r2SCAN meta-GGA gives Mo on Ga's site in zinc-blende GaP in F-43m (net spin 1 μB at charge 0 and 0 μB at charge -1) (remark: such energies were too low in their lab check) a vertical PL energy, conduction band electron captured by the defect at q = 0 of 0.62 eV, a vertical optical ionization energy, electron to the conduction band, initial charge state -1 of 0.78 eV, a vertical photoluminescence energy for hole capture at charge -1 of 1.06 eV and an optical ionization energy (vertical) for hole detrapping from charge 0 of 1.22 eV.

r²SCAN+rVV10 on rescaled r²SCAN geometries gives B bound to the N vacancy in hexagonal tantalum nitride in #189 (B adjacent to 5 Ta) (remark: not checked against measurements) an interstitial B–vacancy binding energy without zero-point correction (positive = attractive) of 4.76 eV and a B–vacancy binding energy (relative to interstitial B, positive for attraction, with r2SCAN ZPE correction) of 4.76 eV.